r2SCAN+rVV10 with HSE06 band edges run on t-ZrO2 (100)/Ca2Nb2O7 (110) heterojunction finished: valence band lineup (ZrO2 measured from Ca2Nb2O7) = -1.10 eV, conduction band lineup (ZrO2 measured from Ca2Nb2O7) = 1.66 eV
r2SCAN+rVV10 with HSE06 band edges run on RbLuO2 (10-14)/tetragonal BaTiO3 (210) heterojunction finished: valence band lineup (RbLuO2 measured from BaTiO3) = 0.665 eV, conduction band lineup (RbLuO2 measured from BaTiO3) = 2.55 eV
r2SCAN+rVV10 with HSE06 band edges run on RbDyS2 (11-20)/SrTiO3 (100) heterojunction (remark: 4f levels left out) finished: valence band lineup (RbDyS2 measured from SrTiO3) = 1.55 eV, conduction band lineup (RbDyS2 measured from SrTiO3) = 1.35 eV
r2SCAN+rVV10 with HSE06 band edges run on P-3m1 Cs2PtC2(10-10) on P-4m2 AlInP2(112) [zincblende (110)] finished: valence band lineup (Cs2PtC2 measured from AlInP2) = 1.89 eV, conduction band lineup (Cs2PtC2 measured from AlInP2) = 1.22 eV
r2SCAN+rVV10 with HSE06 band edges run on Fm-3m SrO(100) on P4mm PbTiO3(100) finished: valence band lineup (SrO measured from PbTiO3) = -0.587 eV, conduction band lineup (SrO measured from PbTiO3) = 1.33 eV
r2SCAN+rVV10 with HSE06 band edges run on BaSiF6 (11-20)/CuGaS2 (101) heterojunction finished: valence band lineup (BaSiF6 measured from CuGaS2) = -5.10 eV, conduction band lineup (BaSiF6 measured from CuGaS2) = 3.03 eV
r2SCAN+rVV10 with HSE06 band edges run on Ge2Sb2Te5 (0001)/BaGeF6 (11-20) heterojunction finished: valence band lineup (Ge2Sb2Te5 measured from BaGeF6) = 6.08 eV, conduction band lineup (Ge2Sb2Te5 measured from BaGeF6) = -2.14 eV
r2SCAN+rVV10 with HSE06 band edges run on P63/mmc MoSe2(0001) on R-3m Ba3Nb2O8(01-12), fit 3 finished: valence band lineup (MoSe2 measured from Ba3Nb2O8) = 1.90 eV, conduction band lineup (MoSe2 measured from Ba3Nb2O8) = -2.89 eV
r2SCAN+rVV10 with HSE06 band edges run on P4/nmm NaMgAs(001) on I-42d CuGaS2(110) finished: valence band lineup (NaMgAs measured from CuGaS2) = 1.32 eV, conduction band lineup (NaMgAs measured from CuGaS2) = 0.892 eV
r2SCAN+rVV10 with HSE06 band edges run on R-3m SrCN2(01-12) on R3m BaTiO3(11-20) finished: valence band lineup (SrCN2 measured from BaTiO3) = 0.767 eV, conduction band lineup (SrCN2 measured from BaTiO3) = 1.51 eV
r2SCAN+rVV10 with HSE06 band edges run on Pbcm CaNb2O4(010) on Fm-3m SrCl2(111) finished: valence band lineup (CaNb2O4 measured from SrCl2) = 6.62 eV, conduction band lineup (CaNb2O4 measured from SrCl2) = 2.06 eV
r2SCAN+rVV10 with HSE06 band edges run on R-3m Sr2NBr(10-14) on I4/mmm Bi2O2Se(103) finished: valence band lineup (Sr2NBr measured from Bi2O2Se) = -0.812 eV, conduction band lineup (Sr2NBr measured from Bi2O2Se) = 1.12 eV
r2SCAN+rVV10 with HSE06 band edges run on P-4m2 CdZnTe2(100) [zincblende (110)] on R-3m Sr3V2O8(01-12) finished: valence band lineup (CdZnTe2 measured from Sr3V2O8) = 2.79 eV, conduction band lineup (CdZnTe2 measured from Sr3V2O8) = -0.913 eV
r2SCAN+rVV10 with HSE06 band edges run on Pnma GdAlO3(100) on P41212 SiO2(001) (remark: 4f levels left out) finished: valence band lineup (GdAlO3 measured from SiO2) = 1.43 eV, conduction band lineup (GdAlO3 measured from SiO2) = 0.713 eV
r2SCAN+rVV10 with HSE06 band edges run on R-3m RbLaO2(0001) on Fm-3m BaF2(111) finished: valence band lineup (RbLaO2 measured from BaF2) = 6.54 eV, conduction band lineup (RbLaO2 measured from BaF2) = 2.45 eV
r2SCAN+rVV10 with HSE06 band edges run on cubic GaN (110)/SnS2 (0001) heterojunction, coincidence cell 2 finished: valence band lineup (GaN measured from SnS2) = 1.02 eV, conduction band lineup (GaN measured from SnS2) = 1.74 eV